First-principles data

Within r²SCAN+rVV10, HBr on the (101) surface of α-cristobalite SiO2 carrying 4.9 NH2 groups per nm² (0.61 intact molecules per nm²) (remark: the surface is metastable, as it has a lower form; at best metastable, as a reacted form is lower in r2SCAN+rVV10) is found to have a minimum H-bond length, adsorbate Br-H···O (H···acceptor distance) of 1.87 Å and a largest Br-H bond length change, adsorbed minus free molecule of 0.031 Å.
the transition structure for IrH(CH2CHCH2)(CH3O)(CO)3 formation from Ir(CH2CHCH2)(CO)3 and CH3OH by gas-phase oxidative addition (singlet-state reaction) was studied in ωB97X-D3(BJ), where its modulus of the imaginary frequency ω‡ equals 1414 1/cm and its Hirshfeld partial charge summed over the first reactant's atoms equals 0.09 e.
Interstitial Co in HfO2 (P42/nmc) was studied in r²SCAN with HSE06 band edges (remark: a lower state may be missing), where its zero-phonon line (ZPL) for electron capture at q = +2 equals 3.38 eV, its structural relaxation energy after a defect of charge +2 captures an electron equals 1.20 eV, its average phonon energy ⟨ħω⟩ for electron trapping at a defect of charge +2 equals 54 meV, its lower bound on the Huang–Rhys factor S for electron capture in charge state +2 equals 22.2, its classical activation energy for non-radiative electron capture by a centre of charge +2 equals 0.99 eV and its FWHM at room temperature of the luminescence from electron capture by a centre of charge +2 equals 0.68 eV.
Within HSE06, Pb on Ce's site in ceria (CeO2) (Fm-3m) (remark: spin-orbit coupling matters here, and is left out; r2SCAN misplaces the host's 4f levels; the host's gap may be too narrow) is found to have a (+3/+2) level relative to the valence band maximum of 0.78 eV, a (+3/+2) level's depth below the conduction band minimum of 2.84 eV, a (+2/0) level relative to the valence band maximum of 1.39 eV, a (+2/0) level's depth below the conduction band minimum of 2.24 eV, a (0/-2) level relative to the valence band maximum of 2.09 eV and a (0/-2) level's depth below the conduction band minimum of 1.53 eV.
Within RPBE on r²SCAN geometries, a lithium atom occupying a titanium lattice site (Li_Ti) in TiB2 (P6/mmm) (Δμi ≤ 0 and vacancy E_f ≥ 0 as the only bounds on the rich limits, no limits from other compounds) (remark: not checked against measurements; may not be converged with the cell's size) is found to have a heat of solution of bulk lithium at the Ti-rich limit of 2.98 eV and a heat of solution of bulk lithium at the B-rich limit of -0.13 eV.
SiH3(NMe2) adsorbed on bare Si(111), with adatoms and rest atoms (2×2) (0.65 intact molecules per nm²) was studied in HSE06-D3//r²SCAN+rVV10 (remark: the same calculation in r2SCAN+rVV10 missed its lab check; at best metastable, as a reacted form is lower in r2SCAN+rVV10), where its adsorption energy, negative when adsorption is favourable equals -1.43 eV.
Within r²SCAN with HSE06 band edges + a polaron self-interaction correction, a strontium atom occupying a beryllium lattice site (Sr_Be) in α-BeO (remark: the carriers may be the host's own) is found to have a zero-phonon line (ZPL) for electron capture at q = +1 of 8.06 eV, a structural relaxation energy after a defect of charge +1 captures an electron of 1.18 eV, an average phonon energy ⟨ħω⟩ for electron trapping at a defect of charge +1 of 107 meV, a lower bound on the Huang–Rhys factor S for electron capture in charge state +1 of 11.0, a classical activation energy for non-radiative electron capture by a centre of charge +1 of 10.03 eV and a FWHM at room temperature of the luminescence from electron capture by a centre of charge +1 of 0.85 eV.
An ordered alloy with Ni on 1 of 16 W sites in W (Im-3m) (neutral W15Ni cell of symmetry Pm-3m, in tension along [100], other stresses relaxed) was studied in r²SCAN, where its lateral strain normal to both the tensile axis and [010] at 1% elongation equals -0.3 %, its lateral strain normal to both the tensile axis and [010] at 2.5% elongation equals -0.7 %, its lateral strain normal to both the tensile axis and [010] at 5% elongation equals -1.5 %, its lateral strain normal to both the tensile axis and [010] at 7.5% elongation equals -2.2 %, its lateral strain normal to both the tensile axis and [010] at 10% elongation equals -3.0 % and its lateral strain normal to both the tensile axis and [010] at 12.5% elongation equals -3.9 %.
Within HISS, a V_O–Cl complex near the o-Hf0.5Zr0.5O2(100)/a-Al2O3 interface (0.7 Å into the a-Al2O3 from interface 1) (remark: one site in one model; a lower structure may be missing; not checked against measurements) is found to have a binding energy (positive if bound) relative to a free Cl atom (Fermi level at the VBM of orthorhombic Hf0.5Zr0.5O2) of -2.07 eV and a binding energy (positive if bound) relative to a free Cl atom (Fermi level at mid-gap of orthorhombic Hf0.5Zr0.5O2) of 1.15 eV.
A Si dangling bond (backed by two O and one Si) with P in place of the Si (charge 0; 1.5 Å into the amorphous SiO2 from the interface; nearest its centre are P at 0.0 Å, O at 1.6 Å and O at 1.6 Å) in a stack of (110)Si/SiO2 structure was studied in PBEsol on HSE06 geometries (remark: atoms' shifts narrowly missed their lab check; one small model of the interface), where its initial-state O 1s XPS shift produced by the defect at a single atomic site 3.7 Å from its center equals 0.00 eV, its mean initial-state O 1s core-level shift (CLS) in binding energy due to the defect for 3 atoms at 3.8 Å from its centre equals 0.06 eV, its initial-state O 1s XPS shift produced by the defect at a single atomic site 3.9 Å from its center equals 0.07 eV, its defect-induced O 1s core-level binding energy shift (initial-state approximation, single atom at 4.1 Å from the defect centre, lower-valued of 2 groups there) equals -0.01 eV and its initial-state contribution to the defect-induced O 1s binding-energy shift ΔEB of an individual atom 4.1 Å from the defect center (algebraically higher of 2 distinct shifts at that distance) equals 0.11 eV.
Within HSE06-D3(BJ)//r²SCAN+rVV10, the reaction AsH2C(CH3)3(g) → AsHC(CH3)3* + H* (dissociative adsorption; AsHC(CH3)3 goes to the Ga atom and H to the P atom) at two bonded surface atoms (bare Ga and bare P) on clean GaP(110) (1.25 nm² cell) (remark: r2SCAN+rVV10 missed its lab check on barriers) is found to have an activation energy from the adsorbed state of 1.17 eV, a transition-state energy relative to the separated reactants of -0.14 eV and a backward energy barrier of 1.20 eV.
Within PBEsol on r²SCAN+rVV10 geometries, a shorted capacitor of wurtzite AlN (0001) between Pt(111) electrodes (8 cation planes thick, fcc Pt strained to fit the film, single domain, with 1/3 F added for each outermost cation at its top interface) (remark: not checked against measurements; an electrode reconstructed; an interface reacted) is found to have a difference in electron barrier height averaged over both contacts (upward minus downward polarisation) of -0.12 eV and an energy per unit area for upward polarization relative to downward of -0.28 J/m2.